Calculated properties

Calculations on CdRbGeAs2 in P-1 with r2SCAN+rVV10 yield an E_above_hull of 0.0 meV atom⁻¹, a cohesive energy (E_coh) of 2.87 eV per atom and a theoretical density of 5.12 g/cc.

Calculations on Ra3Li4P4 in Immm with DFT (r2SCAN) yield a mean Li Bader volume of 4.1 Å^3, a mean Ra Bader volume of 31.1 Å^3 and a mean P Bader volume of 39.7 Å^3.